At the r2SCAN+rVV10 level, a free-standing cubic (P-43m) HfO2(111) slab with 5 cation layers (at -4.5% biaxial strain, bare, held to its symmetry) (remark: not checked against measurements; keeps its phase only while its symmetry is held) shows an average cation Bader charge in cation layer 1 (counted from the positive polar surface) of 2.67 e, an average cation Bader charge in cation layer 2 (counted from the positive polar surface) of 2.67 e, an average cation Bader charge in cation layer 3 (counted from the positive polar surface) of 2.67 e, an average cation Bader charge in cation layer 4 (counted from the positive polar surface) of 2.67 e and an average cation Bader charge in cation layer 5 (counted from the positive polar surface) of 2.67 e.